Calculated properties

formula & space group & system & theory & remark & work function [eV] & measured \\
\hline
Ni$_2$Si(111) slab & Pnma, #62 & outer planes as cut: Ni/Si/Si/Ni2 at depths of 0.0/0.6/0.8/1.0 Å, axes: 5.0 × 3.7 × 7.0 Å & optB88-vdW//rev-vdW-DF2 & not checked against measurements & 4.89 & Ni2Si (Pnma): work function = 4.94 eV \\
CuAl(110) slab & C2/m, #12 & outer planes as cut: Cu/Cu/Cu/Al at depths of 0.0/0.4/0.8/1.0 Å, axes: 12.1 × 4.1 × 6.9 Å & RPBE//rev-vdW-DF2 & not checked against measurements & 4.22 & - \\